Calculated properties

Pd4Ni2Sn2Ge (Pm) by MACE-MPA-0 (machine-learned potential) (remark: doubtful: the cell and its end members may not have kept one structure) -> energy of mixing ΔE_mix (reference states: Pd4Ni2Ge3 and Pd4Ni2Sn3, both in space group Amm2) 11.58 meV per atom